DFT results

Ni3Si [Pm-3m], B_i defect, most favorable position, B 6-fold coordinated by Ni / r²SCAN / shortest B-Ni distance 1.84 Å / distance of B from the nearest ideal Ni site 1.73 Å